First-principles data

crystal & system & theory & remark & Bader charge on the adsorbate (net) [e] & adsorption-induced work function change [eV] & maximum harmonic vibrational wavenumber of the adsorbate [1/cm] \\
\hline
adsorbed Al(CH$_3$)$_3$ on Ru(0001) with preadsorbed Al at 13.8 atoms/nm² & 1.02 nm² cell & rev-vdW-DF2 & an adsorbed state may be short-lived & -0.17 & 0.20 & 3004 \\